Calculated properties

When ordered In0.6Ga0.2Al0.2Sb (Imm2) is calculated with MACE-MPA-0+D3(BJ) (machine-learned potential), the Hill shear modulus is 19.90 GPa, the VRH Young's modulus is 52.60 GPa, the isotropic Poisson ratio (VRH) is 0.322, the Vickers hardness HV from an empirical formula is 3.004 GPa, the polycrystalline longitudinal sound velocity is 3.740 km/s and the aggregate shear-wave velocity VS is 1.917 km/s.

We ran DFT-PBEsol on CuGa3P2Se2 (P-4m2) and found that its Hill shear modulus is 39.64 GPa, its VRH Young's modulus is 101.7 GPa, its C11 is 139.6 GPa and its C12 is 33.72 GPa.

When V-phase Sc2AlSi2 is calculated with SevenNet-l3i5 (machine-learned potential), the Hill shear modulus is 45.70 GPa, the VRH Young's modulus is 118.0 GPa, the C11 is 135.6 GPa, the C12 is 79.06 GPa, the C13 is 63.14 GPa and the C33 is 167.5 GPa.

We ran MACE-MPA-0 (machine-learned potential) on LaScNiP2 (P63mc) and found that its Hill shear modulus is 59.43 GPa, its VRH Young's modulus is 150.3 GPa, its C11 is 180.6 GPa, its C12 is 76.30 GPa, its C13 is 64.60 GPa and its C33 is 184.8 GPa.

We ran SevenNet-0 (machine-learned potential) on Ta4Al2CN (P-3m1) and found that its Hill shear modulus is 59.64 GPa, its VRH Young's modulus is 163.7 GPa, its C11 is 274.0 GPa, its C12 is 159.3 GPa, its C13 is 186.0 GPa and its C33 is 337.0 GPa.

We ran DFT-PBEsol on Hf2Pt2InSb (I-42d) and found that its Hill shear modulus is 66.90 GPa, its VRH Young's modulus is 175.0 GPa, its C11 is 227.0 GPa, its C12 is 114.2 GPa, its C13 is 114.1 GPa and its C33 is 224.7 GPa.

When ordered Hg0.4Zn0.6Se0.2S0.6Te0.2 (Pm) is calculated with Stillinger-Weber (force field), the Hill shear modulus is 29.28 GPa, the VRH Young's modulus is 78.22 GPa, the highest Γ-point phonon frequency of the simulation cell is 421.6 1/cm, the mixing enthalpy with respect to R3m Hg2Zn3Se4Te and R3m Hg2Zn3S4Te is 0.933 meV atom⁻¹, the isotropic Poisson ratio (VRH) is 0.336 and the polycrystalline longitudinal sound velocity is 4.382 km/s.

We ran PET-MAD-S 1.6+D3(BJ) (machine-learned potential) on orthorhombic indium monosulfide and found that its Hill shear modulus is 21.55 GPa, its VRH Young's modulus is 53.56 GPa, its isotropic Poisson ratio (VRH) is 0.242, its polycrystalline longitudinal sound velocity is 3.522 km/s, its aggregate shear-wave velocity VS is 2.053 km/s and its Debye temperature (elastic) is 235.6 K.